compound & symmetry & case & functional & remark & highest-frequency Γ mode without LO–TO splitting [cm^-1] \\
\hline
Cd4Te3Se & P-43m & -3% biaxial strain in the (111) plane & PET-OMAD-S (machine-learned potential) & without LO-TO splitting & 179 \\
YSn3 & Pm-3m & - & PET-MAD-S 1.6 (machine-learned potential) & without LO-TO splitting & 142 \\